Simulation summary

When the gas-phase reaction NiCp(allyl) → Ni(allyl) + Cp is calculated with a collision-limit estimate on ωB97M(2)//PBE0-D3(BJ) (remark: not checked against measurements; far from the other functionals), the log10 of an upper bound on the high-pressure rate constant in s⁻¹ (200 °C) is -33.0, the log10 of an upper bound on the high-pressure rate constant in s⁻¹ (300 °C) is -23.7 and the log10 of an upper bound on the high-pressure rate constant in s⁻¹ (400 °C) is -17.1.
When AlH2* → AlH* + H* on Al/Co-terminated CoAl(110) is calculated with rev-vdW-DF2 (remark: this method puts whole depositions too far uphill), the reaction energy (each species adsorbed separately) is -0.11 eV.